Simulation summary

AgCrS2 (R3m, no. 160) by PBE+U -> magnetic moment 0.75 μB per atom